MgScHf2N (P4/mmm)
functional: DFT-r2SCAN
density ρ: 8.229 g cm⁻³
average nearest-neighbor distance: 2.412 Å
unit cell dimension a: 4.446 Å
c lattice constant: 4.494 Å
average nearest-neighbor distance at the 2-coordinate Hf site: 2.223 Å

2H-silicon carbide (P63mc), -4.5% axial strain along [0001] at fixed cross-section
functional: DFT-PBEsol
static k value: 10.5
experiment: unstrained SiC (α, wurtzite type, P63mc): static permittivity 10.2

ZnCd3SSe2Te (Cm), +2% uniaxial deformation along [010]
functional: Stillinger-Weber (force field)
lowest optical phonon frequency at Γ (imaginary shown as negative): 66.92 cm^-1

MnCr7 (I4/mmm)
functional: DFT-r2SCAN
remark: doubtful
density ρ: 6.592 g cm⁻³
average nearest-neighbor distance: 2.574 Å
unit cell dimension a: 4.209 Å
c lattice constant: 11.91 Å
average nearest-neighbor distance at the 8-coordinate Mn site: 2.583 Å

Pt3Ir3GeSi2 (P-62m)
functional: TASK
density of electronic states g(E) within roughly 0.2 eV on either side of the Fermi level: 0.579 states/eV per atom

LaLuH4 (P4/mmm), (1,1) superlattice
functional: DFT-PBEsol
density of electronic states g(E) within roughly 0.4 eV on either side of the Fermi level: 0.269 states/eV per atom
Hill shear modulus: 45.36 GPa
VRH Young's modulus: 114.3 GPa
ħω_p (directional average): 3.976 eV
basal-plane Drude plasma energy ħω_p: 3.979 eV
c-axis unscreened plasma energy: 3.969 eV

Ga5P3As2 (I-4m2)
functional: PBEsol+D3(BJ)
remark: doubtful: it includes the strain energy of another functional's geometry
formation energy per atom: -0.32 eV/atom

niobium sesquioxide (Nb2O3) (C2/c)
functional: SCAN+rVV10
V/N: 11.2 Å3/atom

BeCaSSe (P3m1)
functional: DFT-PBEsol
V/N: 22.5 Å3/atom

AlGa3P3Sb (P3m1)
functional: DFT-PBEsol
remark: without LO-TO splitting
maximum zone-center phonon frequency (no LO-TO splitting): 425 cm^-1

LaCu2BiO2Se2 (P4mm)
functional: MACE-MPA-0 (machine-learned potential)
remark: without LO-TO splitting
maximum zone-center phonon frequency (no LO-TO splitting): 377 cm^-1

RbScTe2 (R-3m)
functional: r2SCAN+D3(BJ)-ATM
calculated band gap: 1.14 eV